| Crystal | Space group | System | Functional | Remark | Result | measured |
|---|---|---|---|---|---|---|
| Sn4Ge7Si | P3m1, trigonal | +1.6% biaxial strain in the (0001) plane | PET-OMAD-S (machine-learned potential) | - | energy relative to the unstrained cell 4.322 meV/atom; mean in-plane stress, positive in tension 1.614 GPa | - |
| MgTiCo6C2 | P4/mmm | - | DFT (PBEsol) | without LO-TO splitting | top optical phonon 760 cm⁻¹ | - |
| In3Ga4AlAs8 | Pm, monoclinic | - | PET-OMat-S (machine-learned potential) | - | volume 26 Å³ per atom | - |
| Ge2Ga2Te5 | P-3m1, trigonal | - | DFT-LDA | - | theoretical band gap 0.0 eV | - |
| CuAlTe2 | P3m1, trigonal | -1% biaxial strain in the (0001) plane | B3PW91 | - | theoretical band gap 0.6 eV | unstrained CuAlTe2 (I-42d): band gap = 2.06 eV |
| Zr2CS MAX phase | P63/mmc, hexagonal | +2.4% biaxial strain in the (11-20) plane | r2SCAN meta-GGA | - | lattice constant a 3.478 Å; lattice constant c 12.50 Å; density 5.856 g/cm³; mean distance to the nearest neighbour 2.431 Å; shortest distance from C to its first shell of neighbours 2.330 Å; longest distance from C to its first shell of neighbours 2.374 Å | unstrained Zr2CS (P63/mmc): density = 6.2 g/cm³ (theoretical density from lattice parameters); unstrained Zr2CS (hexagonal, P63/mmc): a = 3.39, c = 12.1 Å |
| ScGa2AlO6 | P-6m2, hexagonal | - | DFT (PBEsol) | - | volume 11 Å³ per atom | - |
| In2AlGaAs4 | Pm | - | HSE06 hybrid DFT | - | theoretical band gap 0.8 eV | - |